Simulation summary

Task: estimate the r²SCAN result for monoclinic Bi23TcTe24Se24 (Cm) (remark: the magnetic order is undecided).
Answer: net magnetic moment 0.06 μB/atom

Q: What does GGA-PBEsol give for In4SbAs3 (P-43m)?
A: The mean surface energy of the equilibrium shape is 0.50 J/m², the share of the equilibrium shape on its main form of face is 94 %, the flatness of the equilibrium shape is 1, the elongation of the equilibrium shape is 1, the sphericity of the equilibrium shape is 0.92 and the formation energy of a 5 nm particle is -0.030 eV per atom.

Q: What does r2SCAN, against HSE06's band edges give for substitutional sodium on the scandium site in orthorhombic Ba5Sc6O14 (Cmc21)?
A: The defect's donor level, below the conduction-band bottom is 3.90 eV, the defect's acceptor level, above the valence-band top is 1.98 eV and the defect's deepest level, from the nearer band edge is 1.98 eV.

Q: What does HSE06 give for orthorhombic YNb2O5N (Pnma)?
A: The calculated band gap is 3.42 eV.

Task: estimate the HSE06 result for hexagonal PrCd3P3 (P63/mmc) (remark: 4f levels left out).
Answer: calculated least direct gap 1.45 eV

Q: What does r2SCAN+rVV10 give for tetragonal Nb4NiSi (P4/mcc)?
A: The density is 8.01 g/cm³, the energy above competing phases is 49 meV/atom, the cohesive energy is 6.54 eV/atom and the states at Fermi level is 0.85 per eV per atom.

Q: What does the study of doping limits (r2SCAN+rVV10, against HSE06's band edges) give for monoclinic MgHg2Te3 (Cc)?
A: The n-type doping limit below the conduction-band bottom is -0.09 eV and the p-type doping limit above the valence-band top is 0.02 eV.

Task: estimate the the study of adsorption in HSE06+D4 (starting from r2SCAN+rVV10's structures) result for the (101) surface of monoclinic Ag2HgGeTe2S2 (C2) (slab: large).
Answer: adsorption energy of CO by HSE06+D4 -0.30 eV